Compound	Symmetry	Theory	Result
CaSiO3	Imma	r2SCAN meta-GGA	net moment 0.00 μB/atom
ZrMoRu2	Fm-3m	r2SCAN meta-GGA	energy of formation -0.11 eV/atom
SrGa4	I4/mmm	r2SCAN+rVV10	shear modulus 33 GPa; Young's modulus 84 GPa
Ti4FeCd	P4/mmm	r2SCAN meta-GGA	density 6.18 g/cm³; energy above competing phases 31 meV/atom; cohesive energy 4.17 eV/atom; states at Fermi level 0.69 per eV per atom